Simulation summary

Q: What does DFT (r2SCAN) give for matlockite-type PrOCl (calculated at 600 K)?
A: The intragrain lattice thermal conductivity along a for a grain size of 100 nm is 3.3 W m⁻¹ K⁻¹, the intragrain lattice thermal conductivity along b for a grain size of 100 nm is 3.3 W m⁻¹ K⁻¹ and the c-axis κ_ph within one 100 nm crystallite is 0.92 W m⁻¹ K⁻¹.

Q: What does DFT (r2SCAN) give for tetragonal Ba2HoTaO6 (barium holmium tantalum oxide) (I4/m) (calculated at 300 K)?
A: The intragrain lattice thermal conductivity along a for a grain size of 100 nm is 2.2 W m⁻¹ K⁻¹, the intragrain lattice thermal conductivity along b for a grain size of 100 nm is 2.2 W m⁻¹ K⁻¹ and the c-axis κ_ph within one 100 nm crystallite is 2.3 W m⁻¹ K⁻¹.